DFT-HSE06 gives trigonal O₉Sc₄V₂ [P3̄c1] (remark: the magnetic order is undecided) a magnetic moment of 0.0 μ_B/atom.